Q: What does HSE06 ΔSCF on r2SCAN+rVV10 geometries give for a C atom (bonded to 2 H and 2 C; one of 2 alike) of intact adsorbed BuNH2 on amorphous Si3N4 with 4.3 NH2 and 4.3 NH per nm² (coverage 0.86 per nm²) (remark: not checked against measurements; one small patch, and a learned potential made the glass; the surface is metastable, as it has a lower form; a bond of the surface opens)?
A: The core-level C 1s binding-energy shift (relative to C bonded to 2 H and 2 C in gaseous BuNH2, a mean over 2 such atoms) is -0.41 eV.

Q: What does PBEsol ΔSCF on r2SCAN+rVV10 geometries give for a C atom (bonded to 3 H and C; 6.6 Å above the adsorbate-free surface's top heavy atom) of intact adsorbed Si(OEt)4 on adsorbate-free Cu (111) facet (at a coverage of 0.67/nm²) (remark: not checked against measurements; a charge-transfer final state, so the main line may lie higher)?
A: The core-level C 1s binding-energy shift (relative to C bonded to 3 H and C in gaseous Si(OEt)4, after adding the adsorbate-free surface's work function) is 0.84 eV.

Q: What does PBEsol ΔSCF on r2SCAN+rVV10 geometries give for a C atom (in C5H7O2; bonded to H and 2 C) of reacted acetylacetone (enol) (split into C5H7O2 (on Al) and H (on O)) on bare a-Al2O3 (at a coverage of 0.90/nm²) (remark: not checked against measurements; one small patch, and a learned potential made the glass; other products may be lower)?
A: The C 1s binding energy shift relative to C bonded to H and 2 C in gas-phase acetylacetone is 0.32 eV.

Task: estimate the r2SCAN ΔSCF on r2SCAN+rVV10 geometries result for a C atom (bonded to N and 3 C) of intact adsorbed tBuNH2 on O-covered Ir(111) (0.25 ML, fcc sites, 2×2) (at a coverage of 0.98/nm²) (remark: not checked against measurements).
Answer: core-level C 1s binding-energy shift (relative to C bonded to N and 3 C in gaseous tBuNH2, after adding the adsorbate-free surface's work function) 0.05 eV, initial-state part of the C 1s shift (relative to C bonded to N and 3 C in gaseous tBuNH2, after adding the adsorbate-free surface's work function) 1.91 eV and final-state (screening) part of the C 1s shift (relative to C bonded to N and 3 C in gaseous tBuNH2, after adding the adsorbate-free surface's work function) -1.86 eV

Task: estimate the PBEsol ΔSCF on r2SCAN+rVV10 geometries result for a C atom (in CH3O; bonded to 3 H and O) of reacted SiMe3(OMe) (split into C3H9Si (on Si and Ti) and CH3O (on Ti)) on clean C54 TiSi2(001) surface (at a coverage of 0.64/nm²) (remark: not checked against measurements; the thin slab distorts; the surface is metastable, as it has a lower form; other products may be lower).
Answer: core-level C 1s binding-energy shift (relative to C bonded to 3 H and O in gaseous SiMe3(OMe), after adding the adsorbate-free surface's work function) -1.70 eV

Q: What does HSE06 ΔSCF on r2SCAN+rVV10 geometries give for a C atom (in C4H9O; bonded to 3 H and C; one of 3 alike) of reacted tBuOH (split into C4H9O (on Hf) and H (on O)) on bare monoclinic HfO2(-111) (coverage 0.76 per nm²) (remark: not checked against measurements; other products may be lower)?
A: The core-level C 1s binding-energy shift (relative to C bonded to 3 H and C in gaseous tBuOH) is -0.54 eV.

Q: What does r2SCAN ΔSCF on r2SCAN+rVV10 geometries give for a C atom (bonded to H and 2 N) of intact adsorbed imidazole on hydroxylated monoclinic ZrO2(-111) surface (4.5 bridging OH/nm²) (at a coverage of 0.75/nm²) (remark: not checked against measurements)?
A: The core-level C 1s binding-energy shift (relative to C bonded to H and 2 N in gaseous imidazole) is -0.38 eV, the initial-state part of the C 1s shift (relative to C bonded to H and 2 N in gaseous imidazole) is 0.95 eV and the final-state (screening) part of the C 1s shift (relative to C bonded to H and 2 N in gaseous imidazole) is -1.33 eV.

Task: estimate the r2SCAN ΔSCF on r2SCAN+rVV10 geometries result for a C atom (in CH3F4W; bonded to 3 H and W) of the adsorbed product of the step O-WF5* + AlMe3 → O-WMeF4* + AlMe2F (earlier: WF6 binds at O-H and loses F as HF) on (101) surface of α-cristobalite SiO2 with a single-silanol density of 4.9 nm⁻² (at a coverage of 0.61/nm²) (remark: not checked against measurements; the product may have lower forms).
Answer: C 1s core-level shift with respect to C bound to 3 H and Al in gaseous TMA 0.41 eV, initial-state C 1s CLS (ref.: C bonded to 3 H and Al in gas-phase TMA, AlMe3) 1.34 eV and screening (final-state) component of the C 1s XPS shift relative to C bonded to 3 H and Al in free Al(CH3)3 molecules -0.93 eV

Q: What does PBEsol ΔSCF on r2SCAN+rVV10 geometries give for a C atom (in C2H5O; bonded to 3 H and C) of reacted Si(OEt)4 (split into C6H15FO3Si (with F from the slab, with no bond to the surface) and C2H5O (on Si)) on (2×1)-reconstructed Si(100) surface with each dimer atom capped by one F (at a coverage of 0.85/nm²) (remark: not checked against measurements; other products may be lower)?
A: The C 1s BE shift relative to C bonded to 3 H and C in isolated gas-phase Si(OEt)4 is -0.41 eV.

Task: estimate the r2SCAN ΔSCF on HSE06 geometries result for a C atom (bonded to 1 C at 1.31 Å and 2 Si at 1.83 Å; bonded to the added C; 6.0 Å into the 4H-SiC from the interface at the Si face (0001) of 4H-SiC) at interstitial C (charge +1; spin moment 1 μB; 6.8 Å into the 4H-SiC from the interface at the Si face (0001) of 4H-SiC) in a stack of SiO2 on the polar faces of 4H-SiC (remark: atoms' shifts narrowly missed their lab check; one small model of the interface; the mean of any spin-split line).
Answer: C 1s core-level shift relative to the mean binding energy inside defect-free 4H-SiC 0.85 eV

Task: estimate the RPBE ΔSCF on r2SCAN+rVV10 geometries result for a C atom (in C6H18HfN3; bonded to 3 H and N; C-N 1.44 Å) of the adsorbed product of the step Hf(NMe2)4 → Hf(NMe2)3* + NMe2* on bare Ru(0001) (coverage 0.99 per nm²) (remark: not checked against measurements; the product may have lower forms; the hole is probably overscreened in this small cell; a charge-transfer final state, so the main line may lie higher).
Answer: core-level C 1s binding-energy shift (relative to C bonded to 3 H and N in gaseous Hf(NMe2)4, a mean over 8 such atoms, after adding the adsorbate-free surface's work function) -0.28 eV

Q: What does PBEsol ΔSCF on r2SCAN+rVV10 geometries give for a C atom (in C2H6N; bonded to 3 H and N; one of 2 alike) of reacted Hf(NMe2)4 (split into C6H18HfN3 (on Mo and O) and C2H6N (on Mo)) on Mo(110) with half a monolayer of O adsorbed at three-fold hollows in a (2×1) pattern (at a coverage of 0.89/nm²) (remark: not checked against measurements; other products may be lower)?
A: The core-level C 1s binding-energy shift (relative to C bonded to 3 H and N in gaseous Hf(NMe2)4, a mean over 8 such atoms, after adding the adsorbate-free surface's work function) is -0.57 eV.

Task: estimate the r2SCAN ΔSCF on r2SCAN+rVV10 geometries result for a C atom (in C2H4; bonded to 2 H and C, and to 2 W of the surface) of the adsorbed product of the step Et* → CH2=CH2* + H* (earlier: Et is adsorbed alone) on adsorbate-free W (110) facet (at a coverage of 0.88/nm²) (remark: not checked against measurements; the product may have lower forms).
Answer: C 1s binding energy shift with respect to C bound to 3 H and another C in gaseous C2H6 (adsorbate-free surface's work function added) -1.67 eV, initial-state contribution to the C 1s core-level shift relative to C bonded to 3 H and C in gas-phase C2H6 (work function of the adsorbate-free surface added) 2.17 eV and screening contribution to the C 1s binding energy shift with respect to C bound to 3 H and C in gaseous C2H6 (adsorbate-free surface work function added) -3.84 eV

Task: estimate the PBEsol ΔSCF on r2SCAN+rVV10 geometries result for a C atom (bonded to H, N and 2 C; one of 2 alike) of intact adsorbed SiH3(NiPr2) on clean Ge(100)-p(2×2) surface with asymmetric dimers (at a coverage of 0.78/nm²) (remark: not checked against measurements).
Answer: core-level C 1s binding-energy shift (relative to C bonded to H, N and 2 C in gaseous SiH3(NiPr2)) -0.42 eV

Task: estimate the r2SCAN ΔSCF on r2SCAN+rVV10 geometries result for a C atom (bonded to 2 F and 2 C; one of 4 alike) of intact adsorbed octafluorocyclobutane on bare TiO2 anatase (101) surface (at a coverage of 0.86/nm²) (remark: not checked against measurements).
Answer: core-level C 1s binding-energy shift (relative to C bonded to 2 F and 2 C in gaseous C4F8) -0.71 eV, initial-state part of the C 1s shift (relative to C bonded to 2 F and 2 C in gaseous C4F8) 0.30 eV and final-state (screening) part of the C 1s shift (relative to C bonded to 2 F and 2 C in gaseous C4F8) -1.01 eV